Si [Fd-3m], in biaxial tension in (100), equal strains in the plane, free along its normal | r2SCAN | interatomic distance of the Si-Si neighbours stretched most by the load at 19% biaxial strain 2.522 Å | interatomic distance of the Si-Si neighbours stretched most by the load at 19.5% biaxial strain 2.522 Å | interatomic distance of the Si-Si neighbours stretched most by the load at 20% biaxial strain 2.507 Å
F⁻-induced rupture of the Si–Si bond in the model silicon cluster SiH2(SiH3)-SiH3 in water with NH4⁺ present, associative reaction path, 1 M etchant as a preformed complex, 3 added explicit waters | DLPNO-CCSD(T)/CBS//B3LYP-D4 plus ωB97M-V/SMD solvation (remark: this method missed its lab check; no saddle was found, so a constrained structure stands in for it; in ωB97M-V/SMD it lies below a neighboring minimum, so is no barrier from that side) | relative Gibbs energy of TS2 (Si-Si cleavage, 25 °C, separated reactants = 0) 105.8 kJ mol⁻¹
gas-phase ion-pair formation e⁻ + Mg(OH)(OiPr) → Mg(OH)⁻ + OiPr⁺ (rearranged) + e⁻ | r²SCAN-D4//ωB97X-D3(BJ) (remark: not checked against measurements) | thermochemical threshold at 0 K 8.52 eV
gallium nitride (GaN), Pt at the Ga position (Pt_Ga), charge 0, spin 3/2, about C3v symmetry, nucleus: Ga with 4 N at 1.95 to 1.96 Å, 5.17 Å from the atom with the most spin | HSE06 (remark: the isotropic part lacks core polarization) | Fermi contact term for ⁶⁹Ga -1.91 MHz | axial hyperfine coupling constant b of ⁶⁹Ga (with A∥ = a + 2b) 0.15 MHz